Calculated properties

| compound | system | functional | remark | quadrupole coupling eQVzz/h of ¹⁷O [MHz] |
|---|---|---|---|---|
| baddeleyite-type hafnia | (W_Hf + V_O) complex, charge +1, spin 1/2, on the O site with 4 Hf at a mean 2.20 Å, about C1 symmetry, nucleus: O with 1 W at 1.94 Å and 2 Hf at 2.13 to 2.16 Å, 1.94 Å from the atom with the most spin | r²SCAN on HSE06 geometries | the sign means little, as η is near 1 | 2.38 |